Computed values

Task: estimate the r2SCAN+U and HSE06 result for NiCoF₄ in Cmmm.
Answer: clamped-ion dielectric permittivity ε(∞) 2.43, ionic part of the relative permittivity 2.84, refractive index n 1.56, n_max − n_min 0.031, sub-bandgap reflectance 0.048 and α_e 5.29 Å³ per formula unit

Task: estimate the HSE06 hybrid DFT result for CoGaCrO₄ in P4₁22.
Answer: clamped-ion dielectric permittivity ε(∞) 4.23, refractive index n 2.06, n_max − n_min 0.006, sub-bandgap reflectance 0.120 and α_e 9.05 Å³ per formula unit

Task: estimate the r2SCAN + spin-orbit coupling result for hexagonal Li₃P (remark: The undoped crystal's own electrons and holes change the coefficient by 10 μV/K or more up to 10¹⁸ per cm³ at 900 K, and the second set's often at heavier doping and lower temperature too. Those values hang on the gap, and on giving electrons and holes the same relaxation time. r2SCAN usually makes a gap too narrow. HSE06 gives these bands a gap of 1.28 eV).
Answer: intrinsic carrier density at 600 K 1.7e+15 per cm³ and intrinsic carrier density at 900 K 1.1e+17 per cm³

Task: estimate the r2SCAN meta-GGA result for half-Heusler ZrIrAs in F-43m.
Answer: maximum longitudinal piezoelectric stress coefficient 0.32 C m⁻², longitudinal piezoelectric d constant maximised over direction 2.1 pC/N, highest shear-mode piezoelectric charge coefficient 3.7 pC/N, magnitude of the hydrostatic piezoelectric coefficient d_h 0.0 pC/N, max. longitudinal piezo voltage constant g 10.7 mV m/N and largest squared electromechanical coupling coefficient for thickness vibration 0.2 %

Task: estimate the r2SCAN meta-GGA result for Sc₃Zr₅N₈ in R-3m.
Answer: superconducting gap Δ 0.96 meV, relative spread of SC gap values 42 %, London magnetic penetration depth 38 nm, coherence length in the superconducting state 120 nm, electronic specific heat coefficient γ including electron-phonon enhancement 16 mJ/(K² mol of formula units) and sum of the spin-up and spin-down DOS at the Fermi energy 0.27 per eV per atom

Q: What does r2SCAN+rVV10 give for Sr₃MnAs₃ in Pnma (at 300 K) (remark: metallic, and in good metals electrons carry most of the heat; the lattice part leaves out scattering by electrons, so may be too high)?
A: The κ_ph is 1.5 W m-1 K-1, the lattice thermal conductivity κ_pure of isotopically pure material is 1.5 W m-1 K-1, the lattice thermal conductivity of a polycrystal with 100 nm grains is 1.2 W m-1 K-1, the thermal diffusivity of the lattice is 1.0 mm²/s, the ρc_v is 1.44 MJ/(m³ K) and the heat-capacity-weighted anharmonic phonon linewidth as a percentage of frequency is 1.6.

Task: estimate the r2SCAN meta-GGA result for BaSn(PO₄)₂ in P-3 (remark: without LO-TO splitting).
Answer: ω_max(Γ) 1177 cm⁻¹

Task: estimate the r2SCAN meta-GGA result for LiGaCl₄ in P2₁/c.
Answer: RMS atomic displacement (Cl, a axis, 298 K) 0.170 Å, Cl rms displacement from equilibrium along b, ⟨u_b²⟩^(1/2), at 298 K 0.204 Å and Cl c-axis RMS displacement at 298 K 0.187 Å